r2SCAN+rVV10 predicts that ordered Hg0.5Cd0.5Se (No. 31) has an energy above hull of 16 meV/atom, a cohesive energy of 2.34 eV/atom, a density of 6.81 g/cm³ and a formation energy with spin-orbit coupling of -0.479 eV/atom.